{"compound": "BaCr2CuO8", "space_group": "P-1, triclinic", "method": "r2SCAN+U", "formation energy relative to the convex hull [meV atom⁻¹]": 35, "volumetric mass density [g/cm3]": 4.49}